Computed values

Within r²SCAN, Ni2HfTiO6 (R3) ((0001)-plane biaxial strain: -0.8%) is found to have an a-axis length of 5.120 Å, a c-axis lattice parameter of 13.86 Å, a D_calc of 6.959 g/cc, an avg. NN distance r_NN of 1.959 Å, a shortest Ni–neighbor distance in the first coordination shell of 2.018 Å and a d_max from Ni to its first coordination shell of 2.128 Å.
Within LDA, In3AlPAs3 (R3m) is found to have an a-axis length of 4.162 Å, a c-axis lattice parameter of 40.79 Å, a D_calc of 5.105 g/cc, an avg. NN distance r_NN of 2.515 Å, a shortest P–neighbor distance in the first coordination shell of 2.522 Å and a d_max from P to its first coordination shell of 2.539 Å.
Within rev-vdW-DF2, Sn2SSe (Pmn2_1) ((010)-plane biaxial strain: +1%) is found to have an a-axis length of 4.152 Å, a b-axis lattice constant of 11.46 Å, a c-axis lattice parameter of 4.459 Å, a D_calc of 5.455 g/cc, an avg. NN distance r_NN of 2.712 Å and a shortest Sn–neighbor distance in the first coordination shell of 2.639 Å.
CdZn3S3Se (R3m) (+3% biaxial strain in the (0001) plane) was studied in PBEsol, where its a-axis length equals 8.091 Å, its c-axis lattice parameter equals 9.369 Å, its D_calc equals 4.537 g/cc, its avg. NN distance r_NN equals 2.394 Å, its shortest Cd–neighbor distance in the first coordination shell equals 2.544 Å and its d_max from Cd to its first coordination shell equals 2.585 Å.
SiO2 (P2_13) was studied in PBEsol, where its a-axis length equals 7.156 Å, its D_calc equals 2.179 g/cc and its avg. NN distance r_NN equals 1.624 Å. Measurements on it find a = 7.12 Å (high-cristobalite, high-temperature form). Measurements on SiO2 (γ-tridymite (orthorhombic)) find a density of 2.26 g/cm³ (293 K).
Within PBEsol, Hf2PtNiSn2 (R3m) ((0001)-plane biaxial strain: -1.5%) is found to have an a-axis length of 4.303 Å, a c-axis lattice parameter of 21.64 Å, a D_calc of 12.18 g/cc, an avg. NN distance r_NN of 2.623 Å, a shortest Pt–neighbor distance in the first coordination shell of 2.665 Å and a d_max from Pt to its first coordination shell of 2.762 Å.
Within LDA, BaMg14Ga (Amm2) ((010)-plane biaxial strain: +1%) is found to have an a-axis length of 10.27 Å, a b-axis lattice constant of 6.248 Å, a c-axis lattice parameter of 11.70 Å, a D_calc of 2.421 g/cc, an avg. NN distance r_NN of 3.031 Å and a shortest Mg–neighbor distance in the first coordination shell of 2.807 Å.
Within PBE, Mg3CdZn2O6 (P3m1) (+0.5% uniaxial deformation along [11-20]) is found to have an a-axis length of 3.343 Å, a c-axis lattice parameter of 16.09 Å, a D_calc of 4.381 g/cc, an avg. NN distance r_NN of 2.011 Å, a shortest Cd–neighbor distance in the first coordination shell of 2.162 Å and a d_max from Cd to its first coordination shell of 2.266 Å.
Within PBEsol, Mg3Zn5S7Se (P3m1) ((11-20)-plane biaxial strain: +2%) is found to have an a-axis length of 3.928 Å, a c-axis lattice parameter of 25.99 Å, a D_calc of 3.426 g/cc, an avg. NN distance r_NN of 2.374 Å, a shortest Mg–neighbor distance in the first coordination shell of 2.419 Å and a d_max from Mg to its first coordination shell of 2.487 Å.
Within r²SCAN, Ag12Sn3Sb (Pmm2) is found to have an a-axis length of 4.800 Å, a b-axis lattice constant of 6.069 Å, a c-axis lattice parameter of 10.43 Å, a D_calc of 9.687 g/cc, an avg. NN distance r_NN of 2.951 Å and a shortest Ag–neighbor distance in the first coordination shell of 2.937 Å.
Al2S3 (R-3c) was studied in PBE, where its a-axis length equals 6.073 Å, its c-axis lattice parameter equals 16.45 Å, its D_calc equals 2.846 g/cc, its avg. NN distance r_NN equals 2.391 Å, its shortest S–neighbor distance in the first coordination shell equals 2.391 Å and its d_max from S to its first coordination shell equals 2.467 Å. In the lab, it shows a density of 2.36 g/cm³ (γ).
Within PBEsol, AuBi3 (P4/mmm) (at a pressure of 4 GPa) is found to have an a-axis length of 3.083 Å, a c-axis lattice parameter of 11.92 Å, a D_calc of 12.07 g/cc, an avg. NN distance r_NN of 2.821 Å, a shortest Bi–neighbor distance in the first coordination shell of 2.734 Å and a d_max from Bi to its first coordination shell of 3.228 Å.